Computed values

crystal & space group & case & method & remark & result \\
\hline
Ni(ClO4)2 & R-3 & for T = 300 K & r2SCAN+rVV10 & - & lattice thermal conductivity 3.0 W/(m K); isotopically pure lattice thermal conductivity 3.0 W/(m K); lattice thermal conductivity in 100 nm grains 2.5 W/(m K); lattice thermal diffusivity 1.4 mm²/s; heat capacity weighted anharmonic linewidth percent of frequency 2.4 \\
Ba4SrSn5O15 & P4/mmm & - & r2SCAN+SOC & - & undoped conductivity over relaxation time (c, 900 K) 0.00043 ×10¹⁸ per Ω m s \\
HgCd2Te3 & Cmc21 & - & r2SCAN+rVV10 & - & field gradient Vzz (Hg) 0.29 ×10²¹ V/m²; field gradient's asymmetry (Hg) 0.62; quadrupole coupling size (Hg) 2.71 MHz; highest NQR line (Hg) 1.44 MHz \\
SrAu2Bi2 & I4/mmm & Mössbauer signal from 197Au nuclei & r2SCAN+rVV10 & - & quadrupole splitting (Au) -2.67 mm/s; field gradient Vzz (Au) -25.1 ×10²¹ V/m²; field gradient's asymmetry (Au) 0.00 \\
Lu3Al/amorphous SiO2 & - & - & r2SCAN & a learned potential made the glass; the effective work function missed its lab check & unrelaxed work of separation 3.322 J/m² \\
Zr2AuIn & I4/mmm & - & r2SCAN & - & field gradient Vzz (Au) -16.9 ×10²¹ V/m²; field gradient's asymmetry (Au) 0.00 \\
SrIr2Al10 & Cmcm & - & r2SCAN & - & quadrupole coupling size (Ir) 128 MHz; highest NQR line (Ir) 67.3 MHz \\
KIn(CO3)2 & R-3 & for T = 300 K & r2SCAN & - & four phonon percent of heat carrying phonons scattering 9; tunnelling percent of conductivity 7 \\
RbKFe2I8 & C2/m & - & r2SCAN+U+rVV10 & - & magnetic moment 0.00 μB/atom \\
GaBF4 & Pnma & electrons as charge carriers & HSE06+SOC & - & highest power factor over relaxation time (with a coefficient of at least 100 microvolt per K, 600 K) 25 ×10¹⁰ W/(m K² s) \\
CsCaP3O9 & Pnma & for T = 300 K & r2SCAN & - & lattice thermal conductivity 0.82 W/(m K); isotopically pure lattice thermal conductivity 0.82 W/(m K); lattice thermal conductivity in 100 nm grains 0.75 W/(m K); lattice thermal diffusivity 0.52 mm²/s; heat capacity weighted anharmonic linewidth percent of frequency 3.2 \\
Sc3MnPd12 & P4/mmm & - & r2SCAN+SOC & - & magnetic anisotropy constant -0.014 MJ/m³; magnetic anisotropy energy -0.022 meV per magnetic atom \\
Sr3BiMn2Ti2O12 & C2/m & - & r2SCAN+U shifted to the HSE06 gap & - & direct absorption at 589 nm 32 per μm; efficiency of an ideal solar cell 0.5 μm thick by direct absorption 19.4 % \\
Y2Fe2Rh2IrB4 & Fmmm & Mössbauer signal from 193Ir nuclei & r2SCAN & - & quadrupole splitting (Ir) 3.46 mm/s; field gradient Vzz (Ir) 22.5 ×10²¹ V/m²; field gradient's asymmetry (Ir) 0.02 \\
CaFeCl6 & C2/c & - & r2SCAN+U+rVV10 & - & electron effective mass 7.40 m_e \\
SiC & P63mc & electrons as charge carriers & r2SCAN+SOC & - & highest power factor over relaxation time (300 K) 9.4 ×10¹⁰ W/(m K² s); highest power factor over relaxation time (600 K) 28 ×10¹⁰ W/(m K² s); highest power factor over relaxation time (900 K) 49 ×10¹⁰ W/(m K² s) \\